Computed values

We ran MACE-MPA-0 (machine-learned potential) on Pb2SnZr3O9 (P4/mmm) (remark: without LO-TO splitting) and found that its highest zone-center phonon frequency is 746 cm-1.
When LaAuO2 (P2/c) is calculated with GGA-PBEsol (remark: without LO-TO splitting), the highest zone-center phonon frequency is 551 cm-1.
When C8H6Se2 (P21/c) (on the lattice of C8H6S2) is calculated with MACE-MPA-0+D3(BJ) (machine-learned potential) (remark: without LO-TO splitting), the highest zone-center phonon frequency is 3156 cm-1.
When TiMoAs (P-62m) is calculated with MACE-MPA-0 (machine-learned potential) (remark: without LO-TO splitting), the highest zone-center phonon frequency is 291 cm-1.